Computed values

At the r²SCAN level, Mo2Cr4Al3C3 (C2/c, no. 15) shows a net magnetic moment of 0.00 μB/atom.